Computed values

Crystal & Space group & Theory & Theoretical energy gap [eV] \\
\hline
YCuMgSeS2 & Cmcm & HSE06 & 1.99 \\
BaLuO2Cl & Pnma & r2SCAN & 2.84 \\